Simulation summary

| crystal | space group | functional | reflectance (450 nm) [%] | reflectance (550 nm) [%] | reflectance (633 nm) [%] | reflectance (650 nm) [%] |
|---|---|---|---|---|---|---|
| La3YS4 | C2/m | DFT (r2SCAN) | 25 | 33 | 66 | 70 |